Calculated properties

SevenNet-l3i5 (machine-learned potential) run on ordered TiGaSn₀.₅Ge₀.₅ (space group No. 99), +1% uniaxial strain along [110], other dimensions held finished: strain-induced change in total energy = 0.570 meV per atom, σ (uniaxial, tension positive) = 0.999 GPa
DFT-PBE run on Zr₃TaCr₂ (space group No. 227) finished: lattice constant a = 12.11 Å